Calculated properties

| formula | case | theory | remark | result |
|---|---|---|---|---|
| low-density amorphous structure of InGaZnO4 at 5.53 grams per cubic centimetre | O atom (bonded to 2 In and 1 Zn; 3.39 Å from the defect) at an O vacancy holding one H (charge +1; as H on metal; the missing O was bonded to 1 Ga and 3 Zn; nearest metals Ga at 1.9 Å, Zn at 2.1 Å, Zn at 2.7 Å, Zn at 3.3 Å and Zn at 3.4 Å) | DFT (r2SCAN) | such values missed their lab check; a learned potential made the glass | C_Q (e²qQ/h) of ¹⁷O 4.47 MHz; asymmetry parameter of the nuclear quadrupole interaction 0.50 |
| amorphous SiO2 with 4.1 OH per 100 Å² of surface | tris(tert-butoxy)(hydroxy)silane adsorbed, supercell area of 1.45 nm² | r2SCAN+rVV10 | one patch of a glass that a learned potential made; the slab has a lower form | dipole moment change per cell upon adsorption (positive end outward = positive) 0.32 e Å; zero-point vibrational energy correction to E_ads 0.05 eV; entropy change on adsorption (harmonic approximation, 250 °C, 1 bar) -227 J/(mol K) |